Simulation summary

With PET-MAD-S 1.6+D3(BJ) (machine-learned potential), we obtain for a nanosheet of RhBr3 in C2/m (1-layer slab) a cleaving energy of 0.3 J m⁻².